Calculated properties

Crystal, Case, Functional, Remark, Result
amorphous-phase Ga2O3, "Ga atom (neighbours O at 1.83, 1.84 and 1.91 Å; H at 1.58 Å; nearest metal Ga at 3.04 Å; 1.58 Å from the defect) at an O vacancy with one H 3.4 Å away (charge 0; as H on metal; the missing O was bonded to 3 Ga; the metals nearest to the vacant site are Ga at 2.2 Å, Ga at 2.4 Å, Ga at 2.6 Å, Ga at 3.1 Å and Ga at 3.3 Å)", HSE06 on r²SCAN geometries, a learned potential made the glass; this form is never the stable one in HSE06, net s spin on the atom (in its PAW sphere) 0.001 electrons; net p spin on the atom (in its PAW sphere) 0.008 electrons; net d spin on the atom (in its PAW sphere) 0.000 electrons
amorphous-phase InGaZnO4, "O atom (neighbours Zn at 2.02 Å (which has 4 O), In at 2.15 Å (4 O), In at 2.27 Å (6 O), In at 2.32 Å (3 O); 4.35 Å from the defect) at an O vacancy holding one H (charge 0; as H on metal; the missing O was bonded to 3 In and 1 Zn; nearest metals Zn at 1.8 Å, In at 2.2 Å, In at 2.4 Å, In at 2.4 Å and Ga at 3.7 Å)", HSE06 on r²SCAN geometries, a learned potential made the glass; it may ionize in a larger cell; this form is never the stable one in HSE06, net s spin on the atom (in its PAW sphere) 0.010 electrons; net p spin on the atom (in its PAW sphere) 0.043 electrons
amorphous ternary oxide containing indium and zinc in a mole ratio of 5 to 1, "In atom (neighbours O at 2.08, 2.09, 2.13 and 2.17 Å; H at 2.24 Å; nearest metal Zn at 3.12 Å; 2.11 Å from the defect) at an O vacancy with one H 2.3 Å away (charge 0; as H on metal; the missing O was bonded to 3 In; the metals nearest to the vacant site are In at 1.9 Å, In at 2.1 Å, In at 2.2 Å, In at 2.9 Å and In at 3.3 Å)", r²SCAN, a learned potential made the glass; it may ionize in a larger cell; this form is never the stable one in HSE06, net s spin on the atom (in its PAW sphere) 0.036 electrons; net p spin on the atom (in its PAW sphere) 0.035 electrons; net d spin on the atom (in its PAW sphere) 0.010 electrons
amorphous Ga-Zn oxide (Ga:Zn = 5:1), "Ga atom (neighbours O at 1.88, 1.88 and 1.94 Å; H at 1.61 and 2.03 Å; nearest metal Ga at 3.00 Å; 1.61 Å from the defect) at an O vacancy holding two H (charge +1; as two H on metals; the missing O was bonded to 2 Ga and 1 Zn; nearest metals Ga at 1.8 Å, Ga at 2.2 Å, Zn at 2.3 Å, Ga at 2.9 Å and Ga at 3.2 Å)", HSE06 on r²SCAN geometries, a learned potential made the glass; the structure isn't a minimum in HSE06; this form is never the stable one in HSE06, net s spin on the atom (in its PAW sphere) -0.010 electrons; net p spin on the atom (in its PAW sphere) 0.001 electrons; net d spin on the atom (in its PAW sphere) 0.022 electrons
amorphous In-Ga oxide (In:Ga = 1:5), "H atom (neighbours Ga at 1.72 Å (which has 4 O), In at 1.84 Å (4 O); nearest O at 2.38 and 2.42 Å) at an O vacancy with one H 3.9 Å away (charge 0; as H on metal; the missing O was bonded to 1 In and 2 Ga; the metals nearest to the vacant site are Ga at 1.8 Å, In at 1.8 Å, Ga at 2.3 Å, In at 3.3 Å and Ga at 3.5 Å)", r²SCAN, a learned potential made the glass; this form is never the stable one in HSE06, net s spin on the atom (in its PAW sphere) 0.001 electrons
amorphous ternary oxide containing gallium and zinc in a mole ratio of 1 to 5, "Zn atom (neighbours O at 1.94, 1.95 and 1.96 Å; nearest metal Zn at 2.51 Å; 2.25 Å from the defect) with the most spin in its sphere at an O vacancy holding one H (charge 0; as H on metal; the missing O was bonded to 5 Zn; nearest metals Zn at 2.0 Å, Zn at 2.2 Å, Zn at 2.2 Å, Zn at 2.4 Å and Zn at 2.5 Å)", LAK on r²SCAN geometries, a learned potential made the glass; it may ionize in a larger cell; this form is never the stable one in HSE06, net s spin on the atom (in its PAW sphere) 0.075 electrons; net p spin on the atom (in its PAW sphere) 0.063 electrons; net d spin on the atom (in its PAW sphere) 0.005 electrons
amorphous In-Ga-Zn oxide (In:Ga:Zn = 2:1:2), "Zn atom (neighbours O at 1.87, 1.95, 1.98 and 1.99 Å; nearest metal Zn at 2.59 Å; 2.16 Å from the defect) at an O vacancy with one H 3.8 Å away (charge 0; as H on metal; the missing O was bonded to 2 In and 1 Zn; the metals nearest to the vacant site are Zn at 1.6 Å, Ga at 1.8 Å, Zn at 2.2 Å, Zn at 3.1 Å and In at 3.1 Å)", r²SCAN, a learned potential made the glass; this form is never the stable one in HSE06, net s spin on the atom (in its PAW sphere) -0.003 electrons; net p spin on the atom (in its PAW sphere) -0.003 electrons; net d spin on the atom (in its PAW sphere) 0.003 electrons
"In-Ga-Zn oxide (amorphous, 4:2:3 metal atomic ratio)", "H atom (neighbours Zn at 1.57 Å (which has 3 O), In at 2.16 Å (5 O); nearest O at 2.81 and 2.98 Å) at an O vacancy holding one H (charge 0; as H on metal; the missing O was bonded to 3 In and 1 Zn; nearest metals In at 1.9 Å, In at 2.4 Å, Zn at 2.5 Å, In at 2.6 Å and Zn at 3.6 Å)", r²SCAN, a learned potential made the glass; it may ionize in a larger cell; this form is never the stable one in HSE06, net s spin on the atom (in its PAW sphere) 0.023 electrons
"In-Ga-Zn oxide (amorphous, 2:3:1 metal atomic ratio)", "In atom (neighbours O at 2.08, 2.14, 2.16, 2.21, 2.41 and 2.43 Å; nearest metal Ga at 3.08 Å; 5.07 Å from the defect) at an O vacancy with one H 3.4 Å away (charge 0; as H on metal; the missing O was bonded to 2 In and 2 Ga; the metals nearest to the vacant site are In at 2.2 Å, In at 2.3 Å, Zn at 2.4 Å, In at 2.7 Å and Ga at 3.2 Å)", HSE06 on r²SCAN geometries, a learned potential made the glass; this form is never the stable one in HSE06, net s spin on the atom (in its PAW sphere) 0.003 electrons; net p spin on the atom (in its PAW sphere) 0.001 electrons; net d spin on the atom (in its PAW sphere) 0.000 electrons
amorphous Ga-Zn oxide (Ga:Zn = 1:2), "Ga atom (neighbours O at 1.83, 1.83, 1.87 and 1.89 Å; nearest metal Ga at 2.93 Å; 4.3 Å from the defect) at an O vacancy with one H 2.9 Å away (charge 0; as H on metal; the missing O was bonded to 1 Ga and 3 Zn; the metals nearest to the vacant site are Zn at 1.7 Å, Zn at 1.9 Å, Ga at 3.4 Å, Zn at 3.4 Å and Ga at 3.6 Å)", r²SCAN, a learned potential made the glass; this form is never the stable one in HSE06, net s spin on the atom (in its PAW sphere) 0.001 electrons; net p spin on the atom (in its PAW sphere) 0.000 electrons; net d spin on the atom (in its PAW sphere) 0.000 electrons
"In-Ga-Zn oxide (amorphous, 1:1:2 metal atomic ratio)", "In atom (neighbours O at 2.10, 2.11, 2.12, 2.39 and 2.48 Å; nearest metal Ga at 2.92 Å; 2.01 Å from the defect) at an O vacancy with one H 4.0 Å away (charge 0; as H on metal; the missing O was bonded to 2 In and 2 Zn; the metals nearest to the vacant site are Ga at 1.8 Å, In at 2.0 Å, Zn at 2.1 Å, Zn at 2.8 Å and Zn at 3.3 Å)", LAK on r²SCAN geometries, a learned potential made the glass; this form is never the stable one in HSE06, net s spin on the atom (in its PAW sphere) 0.021 electrons; net p spin on the atom (in its PAW sphere) 0.023 electrons; net d spin on the atom (in its PAW sphere) 0.007 electrons
amorphous In-Ga-Zn oxide (In:Ga:Zn = 3:1:1), "H atom (neighbours Zn at 1.73 Å (which has 3 O), In at 1.98 Å (5 O); nearest O at 2.72 and 2.83 Å) at an O vacancy holding one H (charge 0; as H on metal; the missing O was bonded to 2 In and 2 Zn; nearest metals Zn at 1.9 Å, In at 2.3 Å, In at 2.3 Å, Zn at 2.5 Å and Zn at 3.1 Å)", r²SCAN, a learned potential made the glass; it may ionize in a larger cell; this form is never the stable one in HSE06, net s spin on the atom (in its PAW sphere) 0.021 electrons
amorphous In-Ga oxide (In:Ga = 1:1), "In atom (neighbours O at 2.05, 2.05, 2.05 and 2.07 Å; nearest metal Ga at 3.16 Å; 4.93 Å from the defect) at an O vacancy with one H 3.1 Å away (charge 0; as H on metal; the missing O was bonded to 1 In and 2 Ga; the metals nearest to the vacant site are Ga at 1.9 Å, Ga at 2.2 Å, In at 2.2 Å, Ga at 2.6 Å and Ga at 3.5 Å)", LAK on r²SCAN geometries, a learned potential made the glass; it may ionize in a larger cell; this form is never the stable one in HSE06, net s spin on the atom (in its PAW sphere) 0.002 electrons; net p spin on the atom (in its PAW sphere) 0.000 electrons; net d spin on the atom (in its PAW sphere) 0.000 electrons
amorphous Ga-Zn oxide (Ga:Zn = 2:1), "Ga atom (neighbours O at 1.89, 1.89, 1.99, 2.04 and 2.06 Å; nearest metal Ga at 2.82 Å; 2.1 Å from the defect) at an O vacancy with one H 3.0 Å away (charge 0; as H on metal; the missing O was bonded to 2 Ga and 2 Zn; the metals nearest to the vacant site are Ga at 1.9 Å, Zn at 2.1 Å, Ga at 2.1 Å, Zn at 3.2 Å and Ga at 3.2 Å)", LAK on r²SCAN geometries, a learned potential made the glass; this form is never the stable one in HSE06, net s spin on the atom (in its PAW sphere) 0.002 electrons; net p spin on the atom (in its PAW sphere) 0.002 electrons; net d spin on the atom (in its PAW sphere) 0.003 electrons
amorphous ternary oxide containing indium and zinc in a mole ratio of 1 to 5, "Zn atom (neighbours O at 1.95, 1.96, 2.05, 2.12 and 2.45 Å; nearest metal Zn at 2.87 Å; 5.66 Å from the defect) at an O vacancy holding one H (charge 0; as H on metal; the missing O was bonded to 3 In; nearest metals In at 2.1 Å, In at 2.2 Å, In at 2.8 Å, In at 3.5 Å and Zn at 3.6 Å)", LAK on r²SCAN geometries, a learned potential made the glass; it may ionize in a larger cell; this form is never the stable one in HSE06, net s spin on the atom (in its PAW sphere) 0.002 electrons; net p spin on the atom (in its PAW sphere) 0.002 electrons; net d spin on the atom (in its PAW sphere) 0.002 electrons
amorphous In-Zn oxide (In:Zn = 2:1), "Zn atom (neighbours O at 1.94, 1.95, 1.99 and 2.00 Å; nearest metal Zn at 2.78 Å; 6.76 Å from the defect) at an O vacancy holding one H (charge 0; as H on metal; the missing O was bonded to 2 In and 2 Zn; nearest metals Zn at 1.8 Å, Zn at 2.1 Å, In at 2.5 Å, In at 2.8 Å and In at 3.1 Å)", HSE06 on r²SCAN geometries, a learned potential made the glass; it may ionize in a larger cell; this form is never the stable one in HSE06, net s spin on the atom (in its PAW sphere) 0.005 electrons; net p spin on the atom (in its PAW sphere) 0.005 electrons; net d spin on the atom (in its PAW sphere) 0.002 electrons
"In-Ga-Zn oxide (amorphous, 2:1:1 metal atomic ratio)", "In atom (neighbours O at 2.13, 2.13, 2.21, 2.22, 2.28 and 2.30 Å; nearest metal Zn at 2.87 Å; 4.97 Å from the defect) at an O vacancy with one H 2.0 Å away (charge 0; as H on metal; the missing O was bonded to 1 In, 1 Ga and 1 Zn; the metals nearest to the vacant site are Ga at 1.7 Å, In at 2.3 Å, Zn at 2.6 Å, Zn at 2.9 Å and Ga at 3.4 Å)", LAK on r²SCAN geometries, a learned potential made the glass; this form is never the stable one in HSE06, net s spin on the atom (in its PAW sphere) 0.003 electrons; net p spin on the atom (in its PAW sphere) 0.002 electrons; net d spin on the atom (in its PAW sphere) 0.001 electrons